compound, space group, system, theory, remark, result, experiment
chalcopyrite AgAlSe2, "I-42d, no. 122", uniaxial strain ε = +1% along [001], HLE16, -, mean electronic relative permittivity 4.887; long-wavelength refractive index (mean over directions) 2.211, "unstrained AgAlSe2 (chalcopyrite, I-42d): refractive index 2.47"
Mg3Zn3S5Se, P3m1, -, AK13, -, mean electronic relative permittivity 4.043; long-wavelength refractive index (mean over directions) 2.011; birefringence (extraordinary less ordinary index) -0.047, -
Ca6HfSe7S, "I4mm, no. 107", -, PBEsol, -, mean electronic relative permittivity 5.944; long-wavelength refractive index (mean over directions) 2.438; birefringence (extraordinary less ordinary index) -0.005, -
Cu2AlGaS4, "I-4, no. 82", -, EV93, -, mean electronic relative permittivity 6.672; long-wavelength refractive index (mean over directions) 2.583, -
CdMg3ZnS2Te3, "Cm, no. 8", -, PBEsol, doubtful, mean electronic relative permittivity 6.224; long-wavelength refractive index (mean over directions) 2.495, -
Al2PAs, "P-4m2, no. 115", under an applied pressure of 2 GPa, PBEsol, doubtful, mean electronic relative permittivity 8.871; long-wavelength refractive index (mean over directions) 2.978, -
MgSnO2, "I4mm, no. 107", -, PBEsol, -, mean electronic relative permittivity 4.336; long-wavelength refractive index (mean over directions) 2.082; birefringence (extraordinary less ordinary index) 0.001, -
Mg4GeSe2S3, "Cm, no. 8", -, r2SCAN, -, mean electronic relative permittivity 9.413; long-wavelength refractive index (mean over directions) 3.068, -
Sr4SnSi2GeO12, "P1, no. 1", -, HLE16, -, mean electronic relative permittivity 2.674; long-wavelength refractive index (mean over directions) 1.635, -
MgHfSiO5, "C2/c, no. 15", -, r²SCAN+D3(BJ)-ATM, -, mean electronic relative permittivity 3.101; long-wavelength refractive index (mean over directions) 1.761, -
Zn6S5O, Pm, -, PBEsol, doubtful, mean electronic relative permittivity 6.203; long-wavelength refractive index (mean over directions) 2.491, -
LiCa2NTe, P4/mmm, -, HLE16, doubtful, mean electronic relative permittivity 5.992; long-wavelength refractive index (mean over directions) 2.448, -
Cs2RbRhF6, "R-3, no. 148", -, PBEsol, -, mean electronic relative permittivity 2.559; long-wavelength refractive index (mean over directions) 1.600; birefringence (extraordinary less ordinary index) 0.002, -
YInCO, "P6_3mc, no. 186", -, PBEsol, doubtful, mean electronic relative permittivity 8.312; long-wavelength refractive index (mean over directions) 2.883, -
MgBiS2I, "C2/m, no. 12", -, r2SCAN, "doubtful: differences from other cells or methods may come from unequal k-meshes, smearings or other settings", mean electronic relative permittivity 6.952, -
LaAs2O4Br, "P4/mmm, no. 123", -, PBEsol, doubtful, mean electronic relative permittivity 9.116; long-wavelength refractive index (mean over directions) 3.019, -